Computed values

crystal, symmetry, method, result
C22H22CuN8O4, "P-1, triclinic", r²SCAN+rVV10, opposite-spin valence band edge below the VBM 0.23 eV; opposite-spin CBM relative to the overall CBM 0.67 eV
MoTeS, "P63mc, hexagonal", r²SCAN+rVV10, EFG V_zz (S) -4.77 ×10²¹ V/m²; asymmetry parameter of the electric field gradient at S 0.00; magnitude of e²qQ/h at the S site 8.00 MHz; highest NQR transition frequency for S 4.00 MHz
Mn2Nb2O7, C2/m, r²SCAN+U, elastic constant C44 27.7 GPa; elastic constant C55 34.2 GPa; elastic constant C66 30.2 GPa; elastic constant C15 6.0 GPa; elastic constant C25 13.1 GPa; elastic constant C35 1.7 GPa
Cu2AlBS4, I-4, r2SCAN meta-GGA, electron DOS mass m_de 0.49 m_0; effective density of states in the conduction band at 300 K 8.7e+18 cm⁻³; energy separation between the two lowest conduction bands 0.70 eV; m_h* 1.5 m_0; DOS effective mass m*_DOS (holes) 1.7 m_0; effective density of states in the valence band at 300 K 5.8e+19 cm⁻³
La6CuAl, "I4/mmm, tetragonal", r2SCAN meta-GGA, volume 32.4 Å³/atom
C6H6CdN4O4, P-1, r²SCAN+rVV10, ⟨V_Bader⟩(Cd) 14.5 Å3; ⟨V_Bader⟩(C) 9.3 Å3; ⟨V_Bader⟩(O) 16.6 Å3; ⟨V_Bader⟩(N) 13.2 Å3; ⟨V_Bader⟩(H) 4.6 Å3
La5SeS4, "Immm, orthorhombic", r²SCAN+rVV10, width of the hyperbolic frequency range 0.00 eV; absorptive part ε_2 of the interband dielectric function averaged from 800 to 2500 nm 4.3
FeSn3, "Cmce, orthorhombic", r2SCAN meta-GGA, ΔH_f 0.16 eV atom⁻¹
YNiIn4, "Cmcm, orthorhombic", r2SCAN meta-GGA, shortest Ni–In bond length 2.56 Å; nearest-neighbour spacing d(In–In) 2.95 Å; shortest Y–In bond length 3.19 Å
BaLaIn, P4/nmm, r2SCAN meta-GGA, imaginary part of the interband dielectric function at 3 eV 6.0; imaginary part of the interband dielectric function at 5 eV 5.4
β-CeZnPO, -, GW (G0W0 from HSE06), computed minimum direct band gap 1.77 eV; quasiparticle weight at the valence band maximum 0.69; Z factor at the conduction band edge 0.80
Mg2Ag3Au2, "C2/m, monoclinic", r2SCAN meta-GGA, mean net atomic charge of Mg from Bader analysis 1.60 e; mean net atomic charge of Ag from Bader analysis -0.30 e; mean net atomic charge of Au from Bader analysis -1.14 e